{"formula": "LaIn3Cu4O8", "sg": "R-3m", "xc": "TM", "remark": "doubtful: it includes the strain energy of another functional's geometry", "mixing enthalpy with respect to R-3m LaCuO2 and R-3m InCuO2 [meV atom⁻¹]": 49.11}